Calculated properties

Calculations on cubic Ba4CrNb3O12 (Im-3m, no. 229) with r²SCAN+U yield a cell volume per atom of 13.5 Å³/atom. With r²SCAN+rVV10, we obtain for monoclinic Rb3PuSb2Te6 (C2/m, no. 12) an average electron effective mass of 18.00 m_e. With r²SCAN+U+rVV10, we obtain for triclinic NiTa2F12 (P-1, no. 2) a bulk elastic modulus of 26 GPa. With hybrid DFT (HSE06), we obtain for CaFeCmHfO6 (F-43m) a calculated VBM–CBM gap of 3.72 eV.